Substitutional chlorine on the oxygen site (Cl$_\text{O}$) in orthorhombic BaGa$_{4}$O$_{7}$ (barium gallium oxide) [Pmn2$_{1}$, no. 31] (4b site (0.13, 0.72, 0.86)) was studied in r2SCAN with HSE06 band edges (remark: further charges may be stable), where its E$_{c}$ − ε(-1/+1) equals 0.03 eV. A native titanium interstitial (Ti$_\text{i}$) in orthorhombic BT4 (BaTi$_{4}$O$_{9}$) [Pmmn, no. 59] was studied in r2SCAN with HSE06 band edges (remark: further charges may be stable), where its E$_{c}$ − ε(+2/+3) equals 0.87 eV. Substitutional chlorine on the oxygen site (Cl$_\text{O}$) in monoclinic aluminum orthoniobate (site multiplicity 4, Wyckoff letter i, coordinates 0.14, 0, 0.03) was studied in r2SCAN with HSE06 band edges, where its E$_{c}$ − ε(0/+1) equals 0.92 eV. Within DD-RSH-CAM, substitutional tungsten on the antimony site (W$_\text{Sb}$) in kyawthuite (bismuth antimonate) is found to have an E$_{c}$ − ε(0/+1) of 1.28 eV, an E$_{c}$ − ε(-1/0) of 0.45 eV, an ε(-2/-1) − E$_{v}$ of 4.93 eV and an E$_{c}$ − ε(-2/-1) of 0.13 eV. Within r2SCAN with HSE06 band edges, substitutional cobalt on the cadmium site (Co$_\text{Cd}$) in tetragonal Cd$_{2}$OSe [I$\bar{4}$2d, no. 122] is found to have an E$_{c}$ − ε(0/+1) of 0.17 eV. Antisite fluorine on the oxygen sublattice (F$_\text{O}$) in rhombohedral AuFO [R$\bar{3}$, no. 148] was studied in r2SCAN with HSE06 band edges, where its E$_{c}$ − ε(-1/0) equals 0.32 eV. Within r2SCAN with HSE06 band edges, substitutional iron on the barium site (Fe$_\text{Ba}$) in tetragonal barium metatitanate (remark: By its imaginary polar vibration the perfect crystal would distort at 0 K, and these numbers are for the undistorted form; this method failed its lab check on such levels) is found to have an E$_{c}$ − ε(0/+1) of 0.91 eV. A native titanium interstitial (Ti$_\text{i}$) in layered perovskite Ca$_{3}$O$_{7}$Ti$_{2}$ was studied in DD-RSH-CAM, where its E$_{c}$ − ε(+3/+4) equals 0.78 eV. A native oxygen interstitial (O$_\text{i}$) in monoclinic AsAuO$_{4}$ [C2/c, no. 15] was studied in r2SCAN with HSE06 band edges, where its E$_{c}$ − ε(-1/0) equals 0.76 eV. A fluorine-site vacancy (V$_\text{F}$) in monoclinic F$_{8}$Nb$_{2}$O [P2/c, no. 13] (4g site at (0.46, 0.1, 0.08)) was studied in r2SCAN+rVV10 with HSE06 band edges, where its E$_{c}$ − ε(0/+1) equals 1.44 eV. Within r2SCAN with HSE06 band edges, F on O's site in Cu2HgO4 [I41/a] (remark: further charges may be stable) is found to have an E$_{c}$ − ε(0/+1) of 0.35 eV. W on Nb's site in NbSbO4 [Pna21] was studied in r2SCAN with HSE06 band edges (remark: further charges may be stable), where its E$_{c}$ − ε(0/+1) equals 0.69 eV.